Calculated properties

formula, symmetry, system, method, remark, result
B20 RuGe, P213, -, PBEsol, -, cell volume per atom 14.1 Å3/atom
Ag₅FBr₄, #139, -, GFN1-xTB (tight binding), without LO-TO splitting, highest optical phonon frequency at Γ 251 cm⁻¹
Sn2GeSi, P-4m2, -0.5% biaxial strain in the (001) plane, GFN1-xTB (tight binding), without LO-TO splitting, highest optical phonon frequency at Γ 340 cm⁻¹
Tc2Al, I4/mmm, -, PBEsol, -, product of resistivity and electron mean free path in the ab plane 9.665 10⁻¹⁶ Ω m²; ρλ along the c-axis 12.89 10⁻¹⁶ Ω m²
intermetallic TiMo₃Co₈, #115, -, SCAN, -, theoretical electronic band gap 0.00 eV
scandium gallium aluminum nitride Sc₃GaAlN₅, #107, "(001) plane strained biaxially by +1.5%, remaining dimensions unchanged", r2SCAN, -, harmonic mean of the directional hole effective masses 0.346 m0; E_strain 6.933 meV per atom; mean in-plane stress σ_∥ (positive = tensile) 7.029 GPa
potassium indium tantalum chloride K₄InTaCl₁₂, #166, "(0001) biaxial strain, ε = +1.5%", HSE06@PBE, -, theoretical E_g^dir 3.340 eV
Cs₂Mn₃GeF₁₂, #166, -, PBE+U, -, formation energy per atom -2.99 eV/atom
Pb₄SnS₂Te₃, #12, "(001) biaxial strain, ε = +1%", PET-OMat-S (machine-learned potential), -, cell volume per atom 32.0 Å3/atom
indium aluminum nitride InAl₃N₄, #156, -, PBE+D3(BJ), -, harmonic mean of the directional hole effective masses 0.720 m0
SnSi₄Ge₅, #119, -, PET-OMAD-S (machine-learned potential), -, cell volume per atom 22.5 Å3/atom
hexagonal CdS, -, "(0001) biaxial strain, ε = +1.5%", PBE, -, (0001) out-of-plane strain -1.355 %